AgIn (P6/mmm), (10-10) slab, slab thickness = 18.1 Å; r²SCAN; DOS near EF (about ±0.2 eV): 0.384 states/eV per atom
CrRh3, (100) film, about 8 Å thick; GGA-PBEsol; DOS near EF (about ±0.2 eV): 1.466 states/eV per atom; electron spin polarization in an energy window around EF: 16.92 %; largest single-site spin moment (m_max): 2.586 μB
Hf₂FeCu (Fm-3m), (110) slab, slab thickness = 8.9 Å; GGA-PBEsol; DOS near EF (about ±0.2 eV): 0.810 states/eV per atom; largest single-site spin moment (m_max): 0.000 μB
Sr₂PtIn₆ (P-3m1); GGA-PBEsol (remark: doubtful); DOS near EF (about ±0.2 eV): 0.581 states/eV per atom
NbAu (P4/mmm), (110) slab, slab thickness = 10.0 Å; mBEEF; DOS near EF (about ±0.2 eV): 0.691 states/eV per atom
Mn₃Fe, (0001)-oriented film, approximately 12 Å in thickness, {0001}-oriented in the parent hexagonal frame, nickel in place of the outermost iron; GGA-PBEsol; DOS near EF (about ±0.2 eV): 1.336 states/eV per atom
Ir₈In (I4/mmm); OFR2; DOS near EF (about ±0.2 eV): 1.178 states/eV per atom
YHfP₂, (11-20)-oriented film, ~8 Å thick, indexed on the ordered crystal's axes; HSE; DOS near EF (about ±0.2 eV): 0.315 states/eV per atom
V₄MoPt₅ (P4/mmm), (110) slab, slab thickness = 3.8 Å; r²SCAN; DOS near EF (about ±0.2 eV): 1.105 states/eV per atom
MgYAl (P6₃/mmc), (10-10) slab, slab thickness = 17.4 Å; GGA-PBEsol; DOS near EF (about ±0.2 eV): 0.663 states/eV per atom
hcp Ba (P63/mmc), (0001) surface, 10.7 Å film; LDA; DOS near EF (about ±0.2 eV): 2.107 states/eV per atom
Ti2As (I4/mmm); r²SCAN+rVV10; DOS near EF (about ±0.2 eV): 0.642 states/eV per atom
SrCa₂Zn₂ (Cmmm), (100) slab, slab thickness = 6.6 Å; r²SCAN+SOC (remark: doubtful); DOS near EF (about ±0.2 eV): 0.840 states/eV per atom
PdAuAg₄ (C2/m); optPBE-vdW; DOS near EF (about ±0.2 eV): 0.268 states/eV per atom
ScPt₂Si₂ (P4/nmm), (100) slab, slab thickness = 11.6 Å; GGA-PBEsol; DOS near EF (about ±0.2 eV): 0.498 states/eV per atom
Fe₂CoNi (R3m); HSE; DOS near EF (about ±0.2 eV): 0.429 states/eV per atom; electron spin polarization in an energy window around EF: -51.72 %; largest single-site spin moment (m_max): 3.101 μB